Crystal; Case; Functional; Remark; Energy of the conduction valley at K relative to the band edge in the undoped host [eV]; Change upon doping in the energy offset of the K conduction valley from the CBM [eV]; Depth of the valence valley at K below the valence band edge in the undoped host [eV]; Doping-induced change in the K valence valley depth beneath the valence band top [eV]
2H-MoTe2 (P63/mmc) with V on 3.12% of the Mo sites (4.1×10²⁰ cm⁻³); bulk layered crystal, periodic array of neutral dopants, at the undoped r2SCAN+rVV10 lattice, no spin-orbit coupling; r2SCAN on r2SCAN+rVV10 geometries; not checked against measurements; 0.139; -0.006; 0.071; -0.025